luzonite-type In3GaAs4 in P-43m, (100) surface | RPBE (remark: on (100), C next to In, O to As and In, at a higher saddle than the lowest, with the bond at 1.63 Å) | E_TS for CO2 dissociation in RPBE: 2.33 eV